Computed values

- bare GaN(10-10) surface, C atom (bonded to O and 2 C, and to N of the surface) of intact adsorbed hexafluoroacetylacetone (enol), surface concentration Γ = 1.01 nm⁻²: r2SCAN+rVV10 (remark: at best metastable, as a reacted form is lower) C-O bond distance 1.37 Å, d$_{min}$(C–C) 1.55 Å, maximum C–C bond length 1.57 Å, interatomic distance of the C-N bond (adsorbate to substrate) 1.53 Å, height above the topmost non-hydrogen atom of the adsorbate-free surface 1.6 Å
- bare Al(111), C atom (bonded to O and Co; one of 2 alike) of intact adsorbed CoCp(CO)2, coverage 0.91 per nm²: r2SCAN+rVV10 (remark: partly dissociated, with a bond stretched by over 18%) C-O bond distance 1.16 Å, C-Co bond distance 1.74 Å, height above the topmost non-hydrogen atom of the adsorbate-free surface 2.7 Å
- clean Cu(100), C atom (in CO; bonded to O, and to 4 Cu of the surface) of reacted Mo(CO)6 (split into C5MoO5 (on Cu) and CO (on Cu)), surface concentration Γ = 0.99 nm⁻²: r2SCAN+rVV10 (remark: other products may be lower) C-O bond distance 1.19 Å, interatomic distance of the C-Cu bond (adsorbate to substrate) 2.10 Å, height above the topmost non-hydrogen atom of the adsorbate-free surface 1.2 Å
- hydroxylated (-111) face of monoclinic-phase ZrO$_{2}$ bearing 4.5 bridging OH groups per square nanometer, C atom (in C12H10Co2O6; bonded to O and Co; one of 5 alike) of reacted dicobalt hexacarbonyl tert-butylacetylene (rearranged), surface concentration Γ = 0.75 nm⁻²: r2SCAN+rVV10 (remark: other products may be lower) C-O bond distance 1.15 Å, C-Co bond distance 1.76 Å, height above the topmost non-hydrogen atom of the adsorbate-free surface 2.0 Å
- clean Ta(110), C atom (bonded to O and Mo, and to 3 Ta of the surface; one of 4 alike) of intact adsorbed Mo(CO)6, surface concentration Γ = 0.81 nm⁻²: r2SCAN+rVV10 C-O bond distance 1.39 Å, C-Mo bond distance 2.33 Å, minimum adsorbate–substrate bond length d(C–Ta) 2.10 Å, longest adsorbate–surface C–Ta bond 2.31 Å, height above the topmost non-hydrogen atom of the adsorbate-free surface 1.4 Å
- HfZrO4 (Pc), C on O's site next to a vacancy of O, polar orthorhombic phase, Hf and Zr in alternate (001) planes, charge +3, at a 3-fold site of O, C1 symmetry: RPBE at r2SCAN's lattice C–O bond length at the defect 1.411 Å
- hydroxylated m-HfO$_{2}$(-111) with terminal and bridging OH coverages of 2.3 and 2.3 nm⁻², C atom (in C8H19HfO3; bonded to O and 3 C; one of 2 alike) of the adsorbed product of the step O-Hf(OtBu)3* + H2O → O-Hf(OH)(OtBu)2* + tBuOH (earlier: Hf(OtBu)4 binds at O-H and loses OtBu as tBuOH), surface concentration Γ = 0.76 nm⁻²: r2SCAN+rVV10 (remark: the product may have lower forms) C-O bond distance 1.42 Å, d_C-C 1.53 Å, height above the topmost non-hydrogen atom of the adsorbate-free surface 3.7 Å
- α-cristobalite SiO2(101) with 2.4 OSiMe3 and 2.4 OH per nm², C atom (in a molecule with no bond to the surface; bonded to O and 2 C; one of 2 alike) of intact adsorbed 2,2,6,6-tetramethyl-3,5-heptanedione (enol), coverage 0.61 per nm²: r2SCAN+rVV10 (remark: one of several forms of this termination) C-O bond distance 1.32 Å, d$_{min}$(C–C) 1.37 Å, maximum C–C bond length 1.51 Å, height above the topmost non-hydrogen atom of the adsorbate-free surface 1.2 Å